Computed values

LaCuZnGa2 in I-4m2, (100) surface, 6.4 Å film | PET-MAD-S 1.6 (machine-learned potential) | surface formation energy 1.30 J/m²
YZn3 in Pnma, (001) surface, 5.0 Å film | LDA | DOS near EF (about ±0.2 eV) 0.953 states/eV per atom
AlCuFe in No. 129, (100) surface plane, 7.3 Å film | r²SCAN | net magnetic moment μ 0.87 μB/atom
ZnPd₆Ta in No. 123, neutral C interstitial, 32-atom cell | HSE | DOS near EF (about ±0.4 eV) 0.164 states/eV per atom
Zr₃GeO in No. 63, (110) surface plane, 13.4 Å film | r²SCAN | DOS near EF (about ±0.2 eV) 0.604 states/eV per atom
VTi₂HfSe₈ in No. 10 | r2SCAN+D3(BJ) | net magnetic moment μ 0.11 μB/atom
Ti₃S₄Se₂ in No. 156, Te substitutional on Se (site 2 of 2), 1 in 8 | r2SCAN+SOC | DOS near EF (about ±0.4 eV) 0.256 states/eV per atom
Zn₅Ag₇Sr in No. 5 | GGA-PBEsol | DOS near EF (about ±0.4 eV) 0.340 states/eV per atom